First-principles data

formula, symmetry, system, method, remark, result
pristine α-Al2O3(1-102), -, "etch step *OH + *OH → *O + H2O(g) (H2O forming from OH and a neighbouring OH; once the site has reacted with 2 HBr), 1.22 nm² cell", HSE06-D3(BJ)//r2SCAN+rVV10, not checked against measurements; the initial surface may have a lower form, forward barrier height ΔE‡ 1.55 eV; activation energy of the reverse reaction starting from the adsorbed products 0.13 eV
a-InGaZnO (In:Ga:Zn = 1:3:2), -, "Zn atom (bonded to 4 O; 3.44 Å from the defect) at an O vacancy holding one H (charge -1; as H on metal; the missing O was bonded to 2 In, 1 Ga and 1 Zn; nearest metals Ga at 2.1 Å, In at 2.2 Å, Zn at 2.2 Å, In at 2.4 Å and Zn at 3.2 Å)", HSE06 on r2SCAN geometries, "such values missed their lab check; a learned potential made the glass; it may ionize in a larger cell; metals trap two of the electrons, and in HSE06 such forms are almost never as stable as charge +1", ⁶⁷Zn NQCC (C_Q) 24.4 MHz
AlN, -, "Sb dopant on a N site (Sb_N), net spin 1 μB at charge +1 and 0 μB at charge 0", r²SCAN, "the carrier changes its orbital on the way; from an extrapolated curve; such barriers missed their lab check, and real ones can be far lower", "classical barrier to hole trapping by the defect in charge state 0, from configuration-coordinate curves 0.26 eV"
gaseous SiCpCl2, -, name: dichloro(cyclopentadienyl)silicon, binary-encounter-Bethe (BEB) theory on G0W0 levels//ωB97X-D3(BJ), not checked against measurements, ⟨σ_ion v⟩ for Maxwellian electrons at kT_e = 2 eV 6.8e-16 m³/s; ⟨σ_ion v⟩ for Maxwellian electrons at kT_e = 3 eV 5.1e-15 m³/s; ⟨σ_ion v⟩ for Maxwellian electrons at kT_e = 5 eV 3.2e-14 m³/s; ⟨σ_ion v⟩ for Maxwellian electrons at kT_e = 10 eV 1.6e-13 m³/s
O vacancy near the o-HfO2(100)/a-Al2O3 interface, -, "5.9 Å into the orthorhombic HfO2 from interface 1, at a site bonded to 3 Hf", HSE, one site in one model, total spin moment in charge state 0 0.00 μ_B; nearest Hf–Hf spacing across the vacancy for q = 0 3.41 Å
α-cristobalite SiO2(101) with 4.9 single silanols per nm², -, "band of the antisymmetric Al-Cl stretch of Cl bonded to Al (mixed with the Al-O stretch of OH bonded to Al and Si; one mode per cell) at the reacting site after the step O-SiMe3* + AlCl3 → O-AlCl2* + SiMe3Cl (earlier: SiMe3(NMe2) binds at O-H and loses NMe2 as HNMe2), 1.6 nm² cell", rev-vdW-DF2, "such values missed their lab check in r2SCAN+rVV10; the product may have lower forms; less sure, as it couples to atoms that were held", vibrational frequency in the harmonic approximation 539 1/cm
the aqueous cleavage of the Hf-O bond of Hf(OH)3-OZr(OH)3 (a cluster model of doped or mixed HfO2) by HF, -, "3 further explicit waters, etchant at 1 mol/L, a path on which the metal first binds the new group", ωB97M-V/C-PCM//B3LYP-D4, "this method missed its lab check; the metal has fewer neighbors than in many solids, so may react far more easily than its film; the metal may hold too few waters; ωB97M-V's barriers on metals are below measured ones; forms with a further bridge, which can be much lower, were left out", largest free energy barrier at 25 °C measured from the reactants or any preceding minimum 61.3 kJ/mol; log10 of the per-bond transition state theory rate in s⁻¹ at 25 °C in 1 M etchant 2.1
beta-SiC, -, "Cu dopant on a Si site (Cu_Si), net spin 2 μB at charge +1 and 3 μB at charge 0", DD-r2SCAN, "the spin is unsure; from an extrapolated curve; such barriers missed their lab check, and real ones can be far lower", "classical barrier to hole trapping by the defect in charge state 0, from configuration-coordinate curves 0.01 eV"
amorphous In-Ga-O with In:Ga = 1:5, -, "Ga atom (bonded to 6 O; 3.51 Å from the defect) at interstitial H (charge -1; as a hydroxyl; nearest metals Ga at 2.5 Å, Ga at 2.5 Å, Ga at 2.6 Å, Ga at 2.6 Å and Ga at 3.0 Å)", LAK on r2SCAN geometries, "such values missed their lab check; a learned potential made the glass; metals trap two of the electrons, and in HSE06 such forms are almost never as stable as charge +1", ⁷¹Ga quadrupolar coupling constant C_Q -28.7 MHz
two-Si-coordinated N dangling bond with extra H near the interface of Si3N4 and the polar faces of Al0.25Ga0.75N, -, "4.6 Å into the amorphous Si3N4 from interface 2, the N face, (000-1), of Al0.25Ga0.75N against Si3N4", HSE, one site in one model; the defect moves or rebonds away from this site; a lower structure may be missing; not checked against measurements, binding energy relative to an isolated H atom (positive if bound) with the Fermi level at the valence band maximum of Al0.25Ga0.75N 3.64 eV
surface reaction CH3CH2OH* → CH2CH2OH* + H* over Ru(0001) in the presence of 2.5 adsorbed acac groups per nm², -, "1.59 nm² cell, acac: acetylacetonate", rev-vdW-DF2, this method missed its lab check on clean surfaces' barriers, activation energy from the adsorbed reactant 0.70 eV; reverse activation barrier from the separately adsorbed products 0.44 eV
m-ZrO2, -, "Y-Hf pair (Y_Zr–Hf_Zr), charge +1, spin 1, about C1 symmetry, nucleus: Hf with 7 O at 2.04 to 2.26 Å, part of the defect, 3.83 Å from the atom with the most spin", DD-PBE0 on HSE06 geometries, the isotropic part lacks core polarization, isotropic component of the ¹⁷⁷Hf hyperfine tensor -0.01 MHz; axial part (A∥ − A_iso)/2 of the ¹⁷⁷Hf hyperfine tensor 0.04 MHz
elementary step HCHO* → CH2* + O* on Cl-covered Mo(110) with 8.9 preadsorbed Cl atoms per nm², -, 1.12 nm² cell, RPBE//rev-vdW-DF2, "the layer rearranges into a higher form than its reference, and a lower one may exist; the reactant is unbound in this method, so this means little", activation energy from the adsorbed reactant 0.61 eV
bilayer of GaSe-type Ga2SSe (S-Ga-Ga-Se from the bottom) on SnS2 in AbC AbbA stacking, -, "sites lettered from the bottom, anions in capitals, strained to a common lattice", rev-vdW-DF2, not checked against measurements; sensitive to the choice of valence shells, interlayer spacing d (between the facing atomic planes) 2.986 Å
ZrN, Fm-3m, "in compression along [111], other stresses relaxed", r²SCAN, -, interatomic distance of the most elongated Zr-N neighbor pair at 22% strain in compression 2.286 Å
monolayer SnSe2 on a polar monolayer of α-In2Se3-type Al2Se3, -, "1×1 on 1×1 cells, the polar layer strained to fit, the polar layer's dipole away from SnSe2, which lies on its sixfold side", rev-vdW-DF2 with spin-orbit coupling, not checked against measurements, SnSe2 VB edge position relative to E_vac below the polar layer -4.339 eV; conduction band offset ΔEc (SnSe2 minus polar layer) -0.163 eV; conduction band edge Ec of SnSe2 with respect to the vacuum level beneath the polar layer -3.662 eV